Computed values

* orthorhombic Al3NP2 (Imm2): DFT-PBEsol density 2.640 g/cm3, nearest-neighbor distance averaged over all atoms 2.066 Å, lattice parameter a 3.592 Å, b 10.93 Å, cell length c 5.031 Å, Al-site bond distance averaged over the first neighbor shell 2.097 Å
* AlB2-type B2Ti: revPBE DOS near E_F (about ±0.2 eV) 0.126 states/eV per atom
* NaTlO2 (R-3m), -2% biaxial strain in the (0001) plane: DFT-PBEsol calculated bandgap energy 0.69 eV
* cubic In2MgS4 (Fd-3m): DFT-PBEsol calculated lowest direct band-gap energy E_dir 1.736 eV